With LAK on r2SCAN geometries, we obtain for an In atom (bonded to 6 O; 3.35 Å from the defect) at interstitial H (charge +1; as a hydroxyl; nearest metals Zn at 2.4 Å, In at 2.6 Å, Ga at 2.6 Å, In at 2.8 Å and In at 3.1 Å) in amorphous InGaZnO_x (In/Ga/Zn molar ratio 5/1/3) (remark: such values missed their lab check, which had only other elements; a learned potential made the glass) a QCC C_Q for In-115 of -177 MHz. With ωB97M-V/SMD//B3LYP-D4 with no outer waters, we obtain for the [Ga(NO3)(OH)(H2O)4]⁺ cation in water (octahedral, singlet, ligand bound by 1 O; ligand, in any protonation state: nitrate) a HOMO energy of -10.935 eV, a LUMO eigenvalue (state may have diffuse character) of 0.318 eV, a Gibbs energy of solvation in a continuum solvent of -397.3 kJ/mol and a dipole moment about the center of mass of 10.05 D. Calculations on the elementary step Mo((CH3)3CNH2)(NH)* → Mo(NH)* + (CH3)3CNH2* over β-Mo2N(001) with mixed Mo/N termination with r2SCAN+rVV10//rev-vdW-DF2 (remark: this method puts whole depositions too far uphill; the program warned about an electronic state) yield a reaction energy E_rxn, non-interacting separate adsorbates of 0.25 eV. With DFT-PBEsol, we obtain for the tetragonal polymorph of ZrO2 (P42/nmc) with cerium replacing 3.12% of the host cations (unstressed, disorder represented by a single Zr31CeO64 quasirandom cell) (remark: the same calculation in r2SCAN+rVV10 missed its lab check) a one third of the trace of the static dielectric tensor at fixed strain of 50.7, a lowest principal static dielectric constant at constant strain of 20.2, an intermediate principal static dielectric constant at constant strain of 65.3 and a highest principal static relative permittivity at constant strain of 66.6. With optB88-vdW//rev-vdW-DF2, we obtain for surface decomposition of SiBrCl* to SiBr* + Cl* on the Si termination of Mo3Si(110) (remark: the same calculation in rev-vdW-DF2 missed its lab check) an activation barrier relative to the adsorbed reactant of 0.44 eV. With r2SCAN+rVV10, we obtain for an isolated Ir atom on suspended single-layer h-BN containing a V_B, strained 4% biaxially in tension (remark: this method missed its lab check) an E_b at the lowest-energy site, relative to the free atom (positive = bound) of 9.40 eV, a saddle-point energy for passing through, measured from the free-atom limit of -8.28 eV, an energy at the most stable site relative to bulk Ir of -1.82 eV, an energy relative to bulk Ir at the transition state for passing through of -0.69 eV, a ΔE_min (ref. adatom on pristine sheet) of -8.08 eV and a transition-state energy of through-layer migration, adatom on the pristine layer as reference of -6.96 eV. With optB88-vdW//rev-vdW-DF2, we obtain for decomposition of adsorbed SiICH2CHCH2 to adsorbed CH2CHCH2 and adsorbed SiI on Co/Si-terminated CoSi(100) (remark: the same calculation in rev-vdW-DF2 missed its lab check) an activation barrier relative to the adsorbed reactant of 0.98 eV. Calculations on the Al_i defect in α-Al2O3 in R-3c (ground-state configuration in each charge state) with DD-r2SCAN (remark: not checked against measurements) yield a lowest principal elastic dipole moment at charge +1 and E_F = E_v (positive sign: defect expands the lattice) of 30.8 eV, a middle of the three eigenvalues of the elastic dipole P, charge state q = +1, Fermi level pinned at the VBM, P > 0 for expansion of 30.8 eV and an elastic dipole tensor, max. principal value (q = +1, E_F at VBM, > 0 for expansion) of 45.9 eV. Calculations on the reaction HCOOH* → HCO* + OH* on Ru(0001) precovered with 1.3 (EtCp) per nm² (surface cell area 1.59 nm²) with harmonic transition-state theory on r2SCAN+rVV10//rev-vdW-DF2 (remark: the same calculation in rev-vdW-DF2 missed its lab check on clean surfaces' barriers; any barrier to entering the layer is left out) yield a log10 of the probability of reaction per impinging gas molecule at 300 °C, provided the layer does not block it of 0.0. Calculations on SiMe2(NMe2)2 adsorbed on α-cristobalite SiO2(101) with 4.9 single silanols per nm² (coverage 0.61 per nm², intact) with r2SCAN+rVV10 yield a shortest H-bond distance r(H···N), surface O-H donor of 1.45 angstrom, a largest change in Si–N bond distance upon adsorption of 0.068 angstrom and a largest change in C–N bond distance upon adsorption of 0.025 angstrom. Calculations on the Ca + Cs system (two neutral atoms in free space) (μ < 0 if Cs is δ−, lowest-energy electronic solution found) with scalar-relativistic r2SCAN yield a dipole moment at a separation of 2 Å of 1.33 D, a dipole moment at a separation of 2.2 Å of 2.77 D, a dipole moment at a separation of 2.4 Å of 4.26 D, a dipole moment at a separation of 2.6 Å of 5.26 D, a dipole moment at a separation of 2.8 Å of 5.84 D and a dipole moment at a separation of 3 Å of 6.18 D. With ωB97X-D3(BJ), we obtain for the transition state of the gas-phase abstraction Ru(C6H6)(chd) + OH → Ru(cyclo[CH2CHCHCHCHCH])(C6H6) + H2O (doublet path; chd: 1,3-cyclohexadiene) a bond-breaking C···H distance of 1.38 angstrom, a Mayer bond order of the breaking C–H bond of 0.50, a forming O–H bond length of 1.21 angstrom and a MBO(O···H) for the bond being formed of 0.47. With RPBE, we obtain for the Σ29 (423)[11-2] symmetric tilt grain boundary in CsCl-type RuAl (remark: not checked against measurements) a grain boundary energy of 1.352 J/m². Calculations on CH3CH2CH3(ads) → CH3CH2CH2(ads) + H(ads) on the Cu(111) surface with r2SCAN+rVV10//rev-vdW-DF2 (remark: the same calculation in rev-vdW-DF2 missed its lab check) yield an activation barrier relative to the adsorbed reactant of 1.42 eV and a transition-state level on the energy profile, with the gas-phase reactant as zero of 1.02 eV. Calculations on the Langmuir–Hinshelwood step Al(N(CH3)2)2* + TiBr4* → Al(N(CH3)2)2Br* + TiBr3* on the Al-terminated Al3Ti(110) slab with r2SCAN+rVV10//rev-vdW-DF2 (remark: this method puts whole depositions too far uphill; may include the slab's own magnetism; the program warned about an electronic state) yield a reaction energy E_rxn, non-interacting separate adsorbates of -0.16 eV. With harmonic transition-state theory on r2SCAN+rVV10//rev-vdW-DF2, we obtain for decomposition of adsorbed Al(C2H5)2 to adsorbed Al(C2H5) and adsorbed C2H5 on Al/Ni-terminated NiAl(110) (remark: the same calculation in rev-vdW-DF2 missed its lab check on barriers; the saddle has no imaginary mode on a rigid slab) a log10 of the forward rate constant in s⁻¹ at 200 °C of 7.9, a log10 of the forward rate constant in s⁻¹ at 300 °C of 8.5, a log10 of the forward rate constant in s⁻¹ at 400 °C of 8.9 and a log10 k_b (s⁻¹ per site, unit coverages) at 300 °C of 11.6. Calculations on the gas-phase reaction TaCl4(OiPr) → TaCl4(OH) + propene with transition-state theory on ωB97M(2)//PBE0-D3(BJ) (remark: not checked against measurements) yield a common logarithm of the unimolecular rate coefficient in the high-pressure limit (s⁻¹), 200 °C of -2.7, a common logarithm of the unimolecular rate coefficient in the high-pressure limit (s⁻¹), 300 °C of 0.2 and a common logarithm of the unimolecular rate coefficient in the high-pressure limit (s⁻¹), 400 °C of 2.3. Calculations on polar Pca2₁ HfO2 containing In on 6.25% of cation sites together with compensating O-site vacancies on 1.56% of O sites (unstressed, disorder represented by a single Hf30In2O63 quasirandom cell) with DFT-r2SCAN (remark: not checked against measurements) yield a computed VBM–CBM gap (counting any defect levels) of 4.0 eV. With PBE0-D3(BJ)//ωB97X-D3(BJ), we obtain for the gas-phase dissociative electron attachment e⁻ + GeH3(OiPr) → GeH3⁻ + OiPr (remark: not checked against measurements) an E_th (thermochemical, 0 K) of 1.98 eV. Calculations on the etch step (*Si)2SiCl2 → the surface without it + SiCl2(g) (SiCl2 leaving; once the site has reacted with 1 HCl) on dimer-reconstructed Si(100)-(2×1) surface with each dimer atom capped by one H (1.18 nm² surface cell) with HSE06-D3(BJ)//r2SCAN+rVV10 with a ωB97M-V cluster correction (remark: not checked against measurements) yield a ΔE_rxn before desorption of the products of 3.00 eV. With r2SCAN with semicore states, we obtain for an O atom (bonded to 2 In and 1 Ga at 1.90 to 2.13 Å) in amorphous InGaZnO4 (cooled at 3 K/ps) (defect-free, quenched sample 4) (remark: such values missed their lab check; a learned potential made the glass) an oxygen-17 quadrupolar coupling C_Q of 5.68 MHz. With r2SCAN+rVV10, we obtain for m-phase ZrO2 (P21/c), Sn dopant at 3.12% of cation sites, non-charge-compensated O vacancies at 1.56% of O sites (unstressed, disorder represented by a single Zr31SnO63 quasirandom cell) a mean Bader charge on Sn atoms of 1.49 e, a mean Bader charge on Zr atoms of 2.68 e and a mean Bader charge on O atoms of -1.34 e. Calculations on wurtzite AlN with Zn on 25% of the cation sites and V on 12.5% of the cation sites (stress-free, one quasi-random Al30Zn12V6N48 cell, uniform polarization reversal through the layered hexagonal structure) with DFT-PBEsol (remark: not checked against measurements) yield a polarization switching barrier of 153.2 meV per formula unit and a relative energy of the reversed state (initial state = 0, dopants not redistributed) of -3.8 meV per formula unit. With ωB97M-V//ωB97X-D3(BJ), we obtain for the homogeneous gas-phase protolytic reaction between MoOF4 and HCOOH producing MoO(HCOO)F3 and HF (remark: this method missed its lab check on transition metals' reaction enthalpies) an enthalpy change of the reaction at 298 K of 18.4 kJ/mol, a reaction free energy ΔG at 100 °C and 1 bar of 26.6 kJ/mol, a reaction free energy ΔG at 200 °C and 1 bar of 28.4 kJ/mol, a reaction free energy ΔG at 300 °C and 1 bar of 30.1 kJ/mol and a reaction free energy ΔG at 400 °C and 1 bar of 31.6 kJ/mol.